DFT results

Compound, Space group, System, Theory, Result
BaFe2PAs, I4mm, -1.5% uniaxial strain along [100], DFT (r2SCAN), volume 18 Å³/atom
Al3 Cu4 Ru1, P3m1, -, OFR2, density of states within about 0.2 eV of the Fermi level 0.458 states/eV per atom